First-principles data

Al1 Cu2 Y4 Zn1 [No. 166] / r2SCAN / yttrium 4d occupation number per atom 2.2 / band center ε_4d − E$_F$ of occupied Y states -1.90 eV / copper 3d occupation number per atom 9.7 / band center ε_3d − E$_F$ of occupied Cu states -2.97 eV / zinc 3d occupation number per atom 9.9 / band center ε_3d − E$_F$ of occupied Zn states -7.26 eV
Cu1 Sn2 Y1 [No. 129] / r2SCAN / yttrium 4d occupation number per atom 2.3 / band center ε_4d − E$_F$ of occupied Y states -2.26 eV / copper 3d occupation number per atom 9.7 / band center ε_3d − E$_F$ of occupied Cu states -3.31 eV / tin 5s occupation number per atom 1.4 / band center ε_5s − E$_F$ of occupied Sn states -7.31 eV
Cs3 In1 P2 [No. 2] / r2SCAN+rVV10 / cesium 5p occupation number per atom 5.9 / centre of gravity of the occupied Cs 5p states with respect to the top of the valence band -9.68 eV / indium 5s occupation number per atom 1.1 / centre of gravity of the occupied In 5s states with respect to the top of the valence band -5.63 eV / indium 5p occupation number per atom 1.9 / phosphorus 3p occupation number per atom 4.3
Mg2Ni3Sn [P63/mmc] / r2SCAN / nickel 3d occupation number per atom 9.0 / band center ε_3d − E$_F$ of occupied Ni states -1.74 eV / tin 5s occupation number per atom 1.6 / band center ε_5s − E$_F$ of occupied Sn states -8.23 eV / tin 5p occupation number per atom 3.5 / band center ε_5p − E$_F$ of occupied Sn states -3.88 eV
B1 Fe1 N1 O1 [No. 129] / r2SCAN / nitrogen 2p occupation number per atom 4.3 / band center ε_2p − E$_F$ of occupied N states -6.65 eV
BaRh2In2 [I4/mmm] / r2SCAN / indium 5p occupation number per atom 2.2 / band center ε_5p − E$_F$ of occupied In states -2.50 eV
Mg4Cu3 [I4/mmm] / r2SCAN / copper 3d occupation number per atom 9.8 / band center ε_3d − E$_F$ of occupied Cu states -3.16 eV
Ba2CuGa [P21/m] / r2SCAN / barium 5p occupation number per atom 6.0 / band center ε_5p − E$_F$ of occupied Ba states -14.23 eV / copper 3d occupation number per atom 9.8 / band center ε_3d − E$_F$ of occupied Cu states -2.82 eV / gallium 4s occupation number per atom 1.6 / band center ε_4s − E$_F$ of occupied Ga states -5.86 eV
B4 Ni1 Zr1 [No. 55] / r2SCAN / zirconium 4d occupation number per atom 2.9 / band center ε_4d − E$_F$ of occupied Zr states -4.16 eV / nickel 3d occupation number per atom 8.7 / band center ε_3d − E$_F$ of occupied Ni states -3.00 eV / boron 2p occupation number per atom 2.6 / band center ε_2p − E$_F$ of occupied B states -5.39 eV
B1 Rh1 [No. 194] / r2SCAN / rhodium 4d occupation number per atom 8.1 / band center ε_4d − E$_F$ of occupied Rh states -3.88 eV / boron 2p occupation number per atom 2.3 / band center ε_2p − E$_F$ of occupied B states -5.69 eV
Ag1 O4 P1 Zn1 [No. 14] / r2SCAN / oxygen 2p occupation number per atom 5.1 / centre of gravity of the occupied O 2p states with respect to the top of the valence band -3.92 eV
Y5Zn2In [I4/mcm] / r2SCAN / yttrium 4d occupation number per atom 2.1 / band center ε_4d − E$_F$ of occupied Y states -1.24 eV / zinc 3d occupation number per atom 9.9 / band center ε_3d − E$_F$ of occupied Zn states -7.04 eV / indium 5s occupation number per atom 1.2 / band center ε_5s − E$_F$ of occupied In states -5.54 eV
Cu1 La6 Sb2 [No. 189] / r2SCAN+rVV10 / lanthanum 5d occupation number per atom 2.3 / band center ε_5d − E$_F$ of occupied La states -1.53 eV / lanthanum 4f occupation number per atom 0.1 / band center ε_4f − E$_F$ of occupied La states -1.25 eV / copper 3d occupation number per atom 9.6 / band center ε_3d − E$_F$ of occupied Cu states -3.22 eV
Ge6 Hf2 Ta1 [No. 21] / r2SCAN / germanium 4p occupation number per atom 2.7 / band center ε_4p − E$_F$ of occupied Ge states -3.57 eV
NH4AuI3 [P-1] / r2SCAN+rVV10 / iodine 5p occupation number per atom 5.4 / band center ε_5p − E$_F$ of occupied I states -2.25 eV
Ho1 In1 Rh1 [No. 189] / r2SCAN / indium 5p occupation number per atom 2.1 / band center ε_5p − E$_F$ of occupied In states -2.69 eV
Hf1 In1 Pt6 [No. 123] / r2SCAN / hafnium 5d occupation number per atom 2.9 / band center ε_5d − E$_F$ of occupied Hf states -3.82 eV / platinum 5d occupation number per atom 9.0 / band center ε_5d − E$_F$ of occupied Pt states -3.40 eV / indium 5s occupation number per atom 1.2 / band center ε_5s − E$_F$ of occupied In states -6.32 eV
Nb8 O14 Sr1 [No. 55] / r2SCAN / niobium 4d occupation number per atom 3.1 / centre of gravity of the occupied Nb 4d states with respect to the top of the valence band -3.65 eV / oxygen 2p occupation number per atom 4.9 / centre of gravity of the occupied O 2p states with respect to the top of the valence band -5.04 eV
Ba1 Cr2 Hg1 O8 [No. 148] / r2SCAN / oxygen 2p occupation number per atom 4.8 / centre of gravity of the occupied O 2p states with respect to the top of the valence band -2.27 eV
C2 Os1 U2 [No. 139] / r2SCAN / uranium 6d occupation number per atom 2.7 / uranium 5f occupation number per atom 2.7 / band center ε_5f − E$_F$ of occupied U states -1.22 eV / osmium 5d occupation number per atom 6.7 / band center ε_5d − E$_F$ of occupied Os states -2.60 eV / carbon 2p occupation number per atom 2.9
Al4 Hf1 Sc3 [No. 51] / r2SCAN / scandium 3d occupation number per atom 1.9 / band center ε_3d − E$_F$ of occupied Sc states -1.76 eV / hafnium 5d occupation number per atom 3.3 / band center ε_5d − E$_F$ of occupied Hf states -1.96 eV / aluminum 3p occupation number per atom 2.4 / band center ε_3p − E$_F$ of occupied Al states -2.78 eV
V3 Zn4 [No. 11] / r2SCAN / vanadium 3d occupation number per atom 4.1 / band center ε_3d − E$_F$ of occupied V states -1.73 eV / zinc 3d occupation number per atom 10 / band center ε_3d − E$_F$ of occupied Zn states -7.62 eV
Pd9Ga2Te [P4/mmm] / r2SCAN / palladium 4d occupation number per atom 9.3 / band center ε_4d − E$_F$ of occupied Pd states -2.71 eV / gallium 4s occupation number per atom 1.2 / band center ε_4s − E$_F$ of occupied Ga states -6.38 eV / gallium 4p occupation number per atom 1.9 / band center ε_4p − E$_F$ of occupied Ga states -3.81 eV
Al2 La6 O1 [No. 225] / r2SCAN / lanthanum 5d occupation number per atom 2.1 / band center ε_5d − E$_F$ of occupied La states -1.36 eV / lanthanum 4f occupation number per atom 0.1 / band center ε_4f − E$_F$ of occupied La states -1.21 eV / aluminum 3p occupation number per atom 2.1 / band center ε_3p − E$_F$ of occupied Al states -1.33 eV